{"formula": "amorphous Al2O3 surface with an OH density of 7.2 nm⁻²", "case": "Mo(CO)6 adsorbed on a full inhibitor layer of bis(dimethylamino)dimethylsilane (bound by SiMe2(NMe2)2 + H* → SiC4H12N* + C2H7N; 1.8 per nm²), 1.11 nm² supercell", "xc": "transition-state theory on HSE06-D3(BJ)//r2SCAN+rVV10", "remark": "not checked against measurements; one patch of a glass that a learned potential made; the slab has a lower form; with estimated vibrations", "kB T² d ln k_des/dT for molecular desorption at 250 °C [eV]": 0.47, "decadic logarithm of the molecular desorption rate constant in s⁻¹ at 150 °C": 10.7, "decadic logarithm of the molecular desorption rate constant in s⁻¹ at 250 °C": 11.8, "decadic logarithm of the molecular desorption rate constant in s⁻¹ at 350 °C": 12.6}
{"formula": "reaction Ru(acac)3(g) + 6 Al(C2H5)3(g) → RuAl6(s) + 3 CH3CHCHC(CH3)O(g) + 27/2 C2H4(g) + 9/2 C2H6(g) + 3 H2O(g)", "case": "acac: acetylacetonate", "xc": "r2SCAN+rVV10//rev-vdW-DF2", "remark": "this method missed its lab check, putting depositions too far uphill", "reaction energy without zero-point or thermal corrections [eV]": 6.59, "Gibbs free energy of reaction at 200 °C and 1 bar partial pressure of each gas [eV]": -5.40, "Gibbs free energy of reaction at 300 °C and 1 bar partial pressure of each gas [eV]": -7.71, "Gibbs free energy of reaction at 400 °C and 1 bar partial pressure of each gas [eV]": -9.98}
{"formula": "AlN", "sg": "#186", "case": "ordered alloy with B on 1 of 6 Al sites, wurtzite phase, neutral Al5BN6 cell with P31m symmetry, sheared on the (10-10) plane in the [-12-10] direction, all other stresses relaxed to zero", "xc": "DFT-r2SCAN", "τ_true at shear strain γ = 1.4% [GPa]": 2.09, "τ_true at shear strain γ = 3.5% [GPa]": 5.16, "τ_true at shear strain γ = 7% [GPa]": 9.98, "τ_true at shear strain γ = 10.5% [GPa]": 14.2, "τ_true at shear strain γ = 14% [GPa]": 17.6, "τ_true at shear strain γ = 17.5% [GPa]": 19.9}
{"formula": "amorphous Si4O5N2", "case": "one NH3 molecule", "xc": "r2SCAN+rVV10", "remark": "not checked against measurements; a learned potential made the glass", "E(host + gas) − E(host) − E(free gas) at the most stable site (median of 5 cells) [eV]": -1.09, "ZPE-corrected solution energy at the most stable site (relative to the free gas, negative if bound, median of 5 cells) [eV]": -0.91}
{"formula": "Si", "case": "O_i–N_i pair, charge 0, spin 1/2, about Cs symmetry, nucleus: N with 3 Si at 1.72 to 1.75 Å, part of the defect, 1.72 Å from the atom with the most spin", "xc": "r2SCAN on HSE06 geometries", "remark": "this charge is never the stable one; in a test radical the isotropic part was over 25% off the all-electron value", "¹⁴N Fermi contact hyperfine constant [MHz]": 8.58, "¹⁴N anisotropic hyperfine constant b (A∥ = a + 2b) [MHz]": 0.78}
{"formula": "(10-11) symmetric tilt boundary about the [1-210] axis in hexagonal close-packed Re", "xc": "DFT-r2SCAN", "remark": "not checked against measurements", "W_sep (to plain, relaxed crystal faces) [J m-2]": 6.81, "ideal work of cleavage of the bulk crystal on the GB planes [J m-2]": 7.16}
{"formula": "substitutional Ti impurity at a lattice site 2.2 Å beneath the (111) surface of Rh", "xc": "BEEF-vdW on rescaled rev-vdW-DF2 geometries", "remark": "the same calculation in rev-vdW-DF2 missed its lab check on pure metals", "E_sub (Ti replacing Rh, solid Ti and Rh as references) [eV]": -2.89, "segregation energy E_seg with respect to the same type of site at a depth of 4.3 Å (negative if this site is favoured) [eV]": -0.54}
{"formula": "gaseous TaF5(NMe3)", "xc": "PBE0-D3(BJ)", "minimum Ta-F distance from the central atom to a ligand [Å]": 1.852, "longest tantalum-fluorine distance from centre to ligand [Å]": 1.884, "Ta-L bond length (L bound through N) [Å]": 2.376, "intrinsic atomic orbital charge on the central Ta [e]": 2.19, "Bader partial charge on the Ta centre [e]": 3.25}
{"formula": "bare Ru(0001)", "case": "one impact of a neutral 25 eV F atom, incident along the normal, aimed at a point 0.1 Å from the highest Ru atom, on a line that passes 0.10 Å from Ru at the top and 1.48 Å from Ru 2.0 Å below the top, slab at 0 K, depths below the host's highest atom, negative above it", "xc": "r2SCAN molecular dynamics", "remark": "one trajectory, not a mean", "increase in potential energy at t = 0.5 fs [eV]": -2.01, "increase in potential energy at t = 4.3 fs [eV]": -3.41, "increase in potential energy at t = 8 fs [eV]": -3.22, "increase in potential energy at t = 12.4 fs [eV]": 20.88, "increase in potential energy at t = 14.6 fs [eV]": 8.28, "increase in potential energy at t = 20.1 fs [eV]": -2.37}
{"formula": "O vacancy in the near-interface region of amorphous HfO2 on a single WSe2 layer", "case": "2.0 Å into the amorphous HfO2 from interface 1, total charge +2, reaction: H in the O vacancy + H on a nearby anion → the vacancy + H2", "xc": "r2SCAN+rVV10 + transition-state theory with a kT/h prefactor", "remark": "one path at one site in one model; not checked against measurements", "log10 kr (s⁻¹, ZPE-corrected, T = 125 °C)": 10.6, "log10 kr (s⁻¹, ZPE-corrected, T = 400 °C)": 11.8}
{"formula": "clean W(110)", "case": "tetrakis(tert-butoxo)hafnium adsorbed on a full inhibitor layer of butanethiol (bound by BuSH → C4H9* + S* + ½ H2; 2.7 per nm²), less one molecule per cell,, 1.48 nm² surface unit cell, gas-phase pressure of 10 Pa", "xc": "transition-state theory on optB88-vdW//r2SCAN+rVV10", "remark": "not checked against measurements; with estimated vibrations", "log10 of the fractional coverage of physisorbed or chemisorbed intact molecules in equilibrium with the gas at 250 °C, not counting reactions": -3.0}
{"formula": "amorphous SiO2 surface with an OH density of 4.1 nm⁻²", "case": "reaction O-H* + SiCl4 → O-SiCl3* + HCl, 1.45 nm² surface unit cell, gas-phase pressure of 10 Pa", "xc": "transition-state theory on optB88-vdW//r2SCAN+rVV10", "remark": "not checked against measurements; one patch of a glass that a learned potential made; the slab has a lower form", "Arrhenius activation energy for desorption of the gaseous product at 250 °C [eV]": 0.29, "common logarithm of k_des in s⁻¹ for the volatile product at 250 °C": 12.5}
{"formula": "interstitially incorporated Mo in amorphous SiO2", "case": "q = +3 e, Fermi level in mid-gap, arithmetic mean over the global-minimum sites of the cells", "xc": "HSE06 on r2SCAN geometries", "remark": "not checked against measurements; a learned potential made the glass", "solution energy relative to a free Mo atom [eV]": 1.97}
{"formula": "monoclinic HfO2", "sg": "#14", "case": "H_i–Sn_Hf pair, charge 0, spin 1/2, about C1 symmetry, nucleus: O with 1 H at 0.97 Å, 2 Hf at 2.14 to 2.24 Å and 1 Sn at 2.29 Å, 2.29 Å from the atom with the most spin", "xc": "DFT-HSE06", "remark": "this charge is never the stable one", "Np↑ − Np↓ in the atom's PAW sphere [electrons]": 0.041}
{"formula": "NH on O-precovered Ir(111) (quarter monolayer, fcc hollows, 2×2 periodicity)", "case": "molecular adsorption, coverage 0.98 nm⁻²", "xc": "r2SCAN+rVV10", "shortest bond from adsorbate N to surface Ir [Å]": 1.99, "largest N-H bond length change upon adsorption [Å]": -0.022}
{"formula": "gas-phase dissociation AlMe2(OH) → AlMe2 + OH", "xc": "B2GP-PLYP-D3(BJ)//ωB97X-D3(BJ)", "remark": "not checked against measurements", "bond strength (BDE, 0 K) [eV]": 5.59}